Simulation summary

Q: What does r2SCAN+rVV10 give for Ta2Ni3Ga [P6_3/mmc]?
A: The total magnetic moment per atom is 0.41 μ_B/atom.

Task: estimate the r2SCAN result for MgIn2 [I4/mmm].
Answer: total magnetic moment per atom 0.00 μ_B/atom

Task: estimate the HSEsol result for Sr2NiUO6 [P21/c] (remark: the magnetic order is undecided).
Answer: total magnetic moment per atom 0.00 μ_B/atom

Q: What does r2SCAN give for CaLaFeCrO6 [Pc]?
A: The total magnetic moment per atom is 0.00 μ_B/atom.

Q: What does r2SCAN+rVV10 give for Ca2Ga2S5 [P-3m1]?
A: The total magnetic moment per atom is 0.00 μ_B/atom.

Q: What does r2SCAN give for GdNiGa2 [Cmmm]?
A: The total magnetic moment per atom is 0.00 μ_B/atom.

Q: What does r2SCAN give for Zr5Al3C [P6_3/mcm]?
A: The total magnetic moment per atom is 0.00 μ_B/atom.

Task: estimate the r2SCAN+U result for CoHF3 [Pnma] (remark: the magnetic order is undecided).
Answer: total magnetic moment per atom 0.00 μ_B/atom

Q: What does HSE06+D3 give for (SF6)(SeF6)7 [R-3]?
A: The total magnetic moment per atom is 0.00 μ_B/atom.

Q: What does r2SCAN give for Zn2Mn2Nb2O9 [P-3c1]?
A: The total magnetic moment per atom is 0.00 μ_B/atom.

Task: estimate the r2SCAN result for Ti2CoSi2 [C2/m].
Answer: total magnetic moment per atom 0.00 μ_B/atom

Q: What does r2SCAN give for ZnAlAsSe [Pmn2_1]?
A: The total magnetic moment per atom is 0.00 μ_B/atom.

Task: estimate the r2SCAN result for Rb3Mo15Se17 [P6_3/m].
Answer: total magnetic moment per atom 0.00 μ_B/atom

Task: estimate the r2SCAN result for La2ZnFeO6 [C2/m].
Answer: total magnetic moment per atom 0.00 μ_B/atom

Task: estimate the r2SCAN+rVV10 result for Ge3SbTe6 [P21/m].
Answer: total magnetic moment per atom 0.00 μ_B/atom

Q: What does r2SCAN give for WRh2 [Pnma]?
A: The total magnetic moment per atom is 0.00 μ_B/atom.